{"compound": "tetragonal WO3", "space_group": "P4/ncc", "system": "Rh_W center, x_Rh = 25%", "method": "TM", "remark": "doubtful: the moment doesn't fit the electron count, so bands are partly filled on this k-mesh", "net spin moment of the cell [μB]": 2.04, "largest spin moment on one atom [μB]": 0.789}